Computed values

beta-BaFe₂S₄ / DFT-PBE / lattice constant a: 7.725 Å / lattice constant c: 5.185 Å [experiment: a = 7.678, c = 5.292 Å (β)]
InN, (110) film, about 8 Å thick / DFT-PBEsol / lattice constant a: 3.290 Å / lattice constant b: 4.653 Å / mean distance to the nearest neighbour: 2.260 Å / height between the outermost atoms: 6.513 Å
platinum nickel silicide Pt₃Ni₅Si₈ [Pm] / DFT-PBE / lattice constant a: 5.334 Å / lattice constant b: 3.468 Å / lattice constant c: 11.64 Å / β of the conventional cell: 90.07 °
ordered Ge₀.₄Si₀.₆ [P-1] / DFT-PBEsol / lattice constant a: 3.914 Å / lattice constant b: 5.529 Å / lattice constant c: 10.35 Å